Simulation summary

According to vdW-DF3-opt1, Ir4Se3SF4 (space group R3m, no. 160) has a computed band gap of 1.03 eV.